First-principles data

A surface Ru atom (bonded to 9 Ru, and to C and Ru of the adsorbate; level with the adsorbate-free surface's top heavy atom) beside reacted Ru(EtCp)2 (split into C14H16Ru (on Ru) and 2 × H (on Ru)) on clean (0001) surface of ruthenium (θ = 0.99 nm⁻²) was studied in RPBE ΔSCF on r²SCAN+rVV10 geometries (remark: its lab check passed, but had no case like this; other products may be lower), where its Ru 3d5/2 core-level binding energy (CLBE, Fermi-level reference, aligned to one measured peak) equals 279.69 eV and its ΔBE(Ru 3d5/2) vs. the substrate peak equals -0.30 eV.
Within r²SCAN ΔSCF on r²SCAN+rVV10 geometries, a surface Ru atom (bonded to H, 6 Al and 4 Ru; level with the adsorbate-free surface's top heavy atom; one of 2 alike) beside reacted SiH2Cl2 (split into ClSi (on Ru), 2 × H (on Ru) and Cl (on Al and Ru)) on pristine RuAl (110) facet (θ = 1.00 nm⁻²) (remark: its lab check passed, but had no case like this; its calibration, in a metal, may not carry over; other products may be lower) is found to have a Ru 3d5/2 core-level binding energy (CLBE, Fermi-level reference, aligned to one measured peak) of 278.62 eV.